DFT results

Crystal; Symmetry; System; Method; Result
kesterite copper zinc tin selenide; No. 82; Te(Cu) (site 1 of 2), 1/8 substitution; GGA-PBEsol; theoretical gap between filled and empty levels 0.000 eV
CaPtAl(100) surface; No. 62; 3.5-Å-thick slab; r2SCAN+D3(BJ)-ATM+SOC; work function 3.58 eV